Simulation summary

| compound | symmetry | case | functional | ε_⊥ (normal to the (0001) plane) [%] |
|---|---|---|---|---|
| ordered PbS0.6Te0.4 | R-3m | (0001) plane strained biaxially by +0.8% | PBEsol | -0.893 |